Formula & Symmetry & System & Functional & Nearest-neighbour distance d$_{NN}$ of Ba (neighbour: P), charge +1 [angstrom] & Ba dopant offset from the lattice site at q = +1 [angstrom] & Nearest-neighbour distance d$_{NN}$ of Ba (neighbour: P), charge 0 [angstrom] & Ba dopant offset from the lattice site at q = 0 [angstrom] & Nearest-neighbour distance d$_{NN}$ of Ba (neighbour: P), charge -1 [angstrom] & Ba dopant offset from the lattice site at q = -1 [angstrom] \\
\hline
cubic Ga$_3$AlP$_4$ (gallium aluminum phosphide) & P$\bar{4}$3m, #215 & substitutional Ba on the Ga site (Ba$_\text{Ga}$), ordered alloy & DD-RSH-CAM & 2.82 & 0.86 & 2.83 & 0.78 & 2.86 & 0.53 \\